Computed values

compound & symmetry & system & functional & r2SCAN-calculated chlorine adsorption energy ΔE_Cl [eV] \\
\hline
monoclinic Mg4MnTaN6 (magnesium manganese tantalum nitride) & #5 & (1 0 -1) facet, slab: large & DFT (r2SCAN) & -0.56 \\